First-principles data

Calculations on a Cl atom (bonded to Ta; Cl-Ta 2.26 Å; one of 2 alike) of intact adsorbed TaCl5 on HfO₂(1̄11) (monoclinic, fluorinated, F coverage 18.3 nm⁻²) (adsorbate coverage of 0.76 per nm²) with PBEsol ΔSCF on r²SCAN+rVV10 geometries (remark: its lab check passed, but had no case like this; the surface is metastable, as it has a lower form; partly dissociated, with a bond stretched by over 18%; a bond of the surface opens) yield an E_B(Cl 2p3/2) (adsorbate-free surface E_vac = 0, calibrated to one experimental line) of 206.39 eV.
With RPBE ΔSCF on r²SCAN+rVV10 geometries, we obtain for a Cl atom (bonded to W, and to Rh of the surface) of intact adsorbed WOCl4 on adsorbate-free Rh (111) facet (adsorbate coverage of 1.01 per nm²) (remark: its lab check passed, but had no case like this; partly dissociated, with a bond stretched by over 18%; at best metastable, as a reacted form is lower) a Cl 2p3/2 core-level binding energy (CLBE, Fermi-level reference, aligned to one measured peak) of 198.95 eV.